Task: estimate the r2SCAN+rVV10 result for Gd2Sc2BI5 (C2/m).
Answer: zz component of the Gd electric-field-gradient tensor in its principal axis system 11.4 ×10²¹ V/m², EFG asymmetry parameter η at the Gd site 0.63, unsigned quadrupole coupling constant (QCC) of Gd 350 MHz, highest nuclear quadrupole resonance frequency of gadolinium 186 MHz, zz component of the Sc electric-field-gradient tensor in its principal axis system -2.77 ×10²¹ V/m² and EFG asymmetry parameter η at the Sc site 0.51

Q: What does r2SCAN+rVV10 give for ordered K$_{0.5}$Li$_{0.5}$NpSe$_{2}$ (Cmcm, no. 63)?
A: The zz component of the K electric-field-gradient tensor in its principal axis system is 0.80 ×10²¹ V/m², the EFG asymmetry parameter η at the K site is 0.01, the unsigned quadrupole coupling constant (QCC) of K is 1.17 MHz, the highest nuclear quadrupole resonance frequency of potassium is 0.586 MHz, the zz component of the Li electric-field-gradient tensor in its principal axis system is -0.053 ×10²¹ V/m² and the EFG asymmetry parameter η at the Li site is 0.60.